Task: estimate the SCC-DFTB+LJ (tight binding) result for C40H24S2 in P-1 (at 3 GPa) (remark: doubtful).
Answer: harmonic mean of the directional hole effective masses 3.079 m₀

Task: estimate the HSE12s result for Li5Si (lithium silicide) in #189.
Answer: calculated E_gap 0.00 eV

Task: estimate the r2SCAN result for ZnGeIn2O5 in #156.
Answer: calculated E_gap 0.79 eV

Q: What does HSE06+D3(BJ) give for Ti2ZrS2Se4 in P3m1?
A: The calculated direct gap E_g,dir is 1.292 eV.

Q: What does MS1 give for Na2TlSbO4 in #121?
A: The calculated direct gap E_g,dir is 2.812 eV.

Task: estimate the r2SCAN result for intermetallic Re3Pd5 in #10 (on the lattice of Mn3Pd5).
Answer: average DOS within approximately ±0.4 eV of the Fermi level 1.152 states/eV per atom

Q: What does r2SCAN give for Mn2HfWO8 (manganese hafnium tungsten oxide) in #65?
A: The harmonic mean of the directional hole effective masses is 0.665 m₀ and the maximum spin magnetic moment on a single atom is 3.725 μB.

Q: What does PET-OMAD-S (machine-learned potential) give for Pb2SeTe in R-3m?
A: The ΔE relative to the Imma configuration is -12.94 meV atom⁻¹.

Q: What does PBEsol give for intermetallic VMoPt4 in #47?
A: The volume is 14.5 Å³/atom.

Task: estimate the HSE06 result for intermetallic ZrTiPd2 in #123 (remark: doubtful: it includes the strain energy of another functional's geometry).
Answer: ΔE_f -0.65 eV per atom

Q: What does revTPSS give for intermetallic YHfPt2 in #123 (remark: doubtful: it includes the strain energy of another functional's geometry)?
A: The ΔE_f is -1.04 eV per atom.

Task: estimate the rev-vdW-DF2 result for VPt4SSe9 in P3m1.
Answer: average DOS within approximately ±0.4 eV of the Fermi level 0.377 states/eV per atom, electron spin polarization in an energy window around E_F 46.10 % and maximum spin magnetic moment on a single atom 1.551 μB

Task: estimate the AM05 result for TiPdGe (titanium palladium germanide) in #189 (+0.8% uniaxial strain along [0001]).
Answer: average DOS within approximately ±0.2 eV of the Fermi level 0.570 states/eV per atom

Q: What does AM05 give for nickel germanide in #194?
A: The average DOS within approximately ±0.2 eV of the Fermi level is 0.473 states/eV per atom and the mean Fermi velocity ⟨v_F⟩ is 6.805 10⁵ m/s.

Task: estimate the PET-OMat-S (machine-learned potential) result for BeMnO2 (beryllium manganese oxide) in #122 (on the lattice of BeCdO2).
Answer: Hill shear modulus 53.03 GPa, E_VRH 134.7 GPa, second-order elastic constant C11 188.5 GPa, second-order elastic constant C12 63.15 GPa, second-order elastic constant C13 80.32 GPa and second-order elastic constant C33 97.67 GPa

Q: What does PET-OMAD-S (machine-learned potential) give for HgZnSe2 (mercury zinc selenide) in #6?
A: The relative energy vs. the Cm ordering with 58% heteroatomic pairs is 3.413 meV atom⁻¹.

Q: What does PBEsol give for CdGeN2 in I-42d?
A: The incompressibility is 163 GPa.

Task: estimate the r²SCAN+D3(BJ) result for C22H12Te4 in #2.
Answer: incompressibility 11 GPa

Q: What does vdW-DF-cx give for LuPd3Au in P-1 (remark: doubtful: it includes the strain energy of another functional's geometry)?
A: The ΔE relative to the Cm configuration is 10.75 meV atom⁻¹.

Task: estimate the HSE12s result for intermetallic MnFe7 in #225.
Answer: calculated E_gap 0.00 eV

Task: estimate the MACE-MPA-0 (machine-learned potential) result for ZrRh2Ga in Fm-3m.
Answer: volume 15.8 Å³/atom

Task: estimate the r²SCAN+D3(BJ) result for PbH3BrClF in #62 (at 1 GPa).
Answer: cell parameter a 10.04 Å, lattice parameter b 6.738 Å, c-axis length 7.673 Å, mass density 4.411 g/cc, mean nearest-neighbour (NN) spacing 1.922 Å and shortest bond length from H to its first coordination sphere 1.732 Å

Task: estimate the HSE06 result for Pb2TiSnO6 (lead titanium tin oxide) in #25.
Answer: calculated E_gap 3.39 eV

Task: estimate the CHGNet 0.3.0 (machine-learned potential) result for Tl3SeO4F in I4/mcm (-1.2% uniaxial strain along [001]).
Answer: volume 20.2 Å³/atom

Task: estimate the TM result for C16H12N2O8PtS4 in #2 (at 8 GPa).
Answer: electron effective mass m* 0.98 m₀

Q: What does r2SCAN give for Hf4InC2Bi in #187?
A: The volume is 17.8 Å³/atom.

Q: What does WC give for Co2FeAl in Fm-3m?
A: The M_orb for the most magnetic atomic species is 0.062 μB.

Q: What does PBEsol give for Sn3SeTe2 in #139 (at 3 GPa)?
A: The volume is 28.0 Å³/atom.

Task: estimate the PBEsol result for CsCrTe2 (cesium chromium telluride) in #160.
Answer: min. optical phonon freq. at Γ (imag. as negative) 56.15 1/cm

Task: estimate the WC result for Cu4SrCS in #187.
Answer: average DOS within approximately ±0.2 eV of the Fermi level 0.255 states/eV per atom

Task: estimate the r2SCAN result for AgLi2InF6 (silver lithium indium fluoride) in #146.
Answer: volume 11.9 Å³/atom

Task: estimate the AM05 result for Fe3N2 (iron nitride) in #167 (spins 120° order).
Answer: average DOS within approximately ±0.2 eV of the Fermi level 1.093 states/eV per atom, maximum spin magnetic moment on a single atom 0.569 μB and energy relative to the FM-initialized state 2.434 meV per Fe atom